Cs2Rb2Te3S3 (P1), (001) surface / r2SCAN+rVV10 / surface energy: 0.2 J/m²